DFT results

Compound  Symmetry  Case  Functional  Remark  Electron band mass [m_0]  measured
rhombohedral PbLaPSe  R3m  -  LAK  -  0.67  -
CuAgAsO3  Pc  -  BEEF-vdW  -  2.11  -
monoclinic C5FeO5  C2/c  -1% biaxial strain parallel to (001)  LDA  doubtful  5.09  -
orthorhombic Cd3Be2Se5  Imm2  -  WC  -  0.13  -
trigonal SrRhO6Br  P312  -  r2SCAN  doubtful  1.95  -
KLiMnCl6  P312  -  SCAN+rVV10  doubtful  6.87  -
orthorhombic zirconium trisulphide  Cmcm  at 1.5 GPa  optB86b-vdW  -  0.75  -
KNaPH  P3m1  +1.5% uniaxial strain along [11-20]  HSE06  -  0.29  -
monoclinic XeC2O4F2  C2/m  at 1 GPa  r2SCAN+D3(BJ)  -  1.99  -
triclinic C7H9NO2S  P1  -  HSE06+D3(BJ)  doubtful  2.30  -
tetragonal Tl2NaLaF6  I4/m  -  LDA  -  0.50  -
15R-carborundum  -  uniaxially strained by +0.8% along [1-100]  mBJ  -  0.39  unstrained SiC (15R, R3m): electron mass 1 m_e
tetragonal Pb4SSe2Te  I-42m  -  PBEsol  -  0.49  -
triclinic scandium thiophosphate  P-1  -0.75% biaxial strain parallel to (001)  rev-vdW-DF2  -  0.91  -
Ta2Se5  Pmmn  -2% biaxial strain in the (001) plane  rVV10  -  0.35  -
alpha-KrF2  I4/mmm  at 1 GPa  HSE06+D3  -  1.05  -
triclinic C4H4O2  P-1  -  rVV10  doubtful  3.46  -
cubic Rb2AgLuF6  Fm-3m  -  rSCAN  -  0.53  -
monoclinic Ga4Al2P3As3  Pm  uniaxially strained by +3.6% along [100]  r2SCAN  -  0.21  -
hexaiodobenzene (periodobenzene)  -  -0.75% biaxial strain parallel to (001)  LDA  -  0.71  -
rhombohedral Cd3Be2Te5  R3m  -  PBEsol  -  0.11  -
monoclinic KAlSeTe  P2_1  -  r2SCAN  -  0.30  -
rhombohedral Be4CdSe2Te3  R3m  -  r2SCAN  doubtful  0.24  -
rhombohedral Li4CuBr5  R3m  uniaxially strained by +2% along [11-20]  r2SCAN  -  0.38  -
orthorhombic Na4AuH3  Fmmm  -  PBEsol  -  0.35  -
orthorhombic Pb3CdS4  Imma  -  vdW-DF-C09  -  0.26  -
monoclinic K2PbCd2Te4  C2/m  -  PBEsol  -  0.26  -
monoclinic HfSn2S6  C2/m  -  vdW-DF-cx  -  0.75  -
WO3  Pbcn  -2% biaxial strain in the (001) plane  PBEsol  doubtful  0.37  unstrained WO3 (P21/c): electron mass 0.9 m_e (298 K, approximate value)
tetragonal Sr2MgBN3  P4/mmm  -  r2SCAN  -  0.21  -
orthorhombic Al2ZrO5  Cmcm  -  HISS  -  1.20  -
cubic Sc2Hg3Sb4  P-43m  uniaxially strained by +1.2% along [110]  PBEsol  -  0.40  -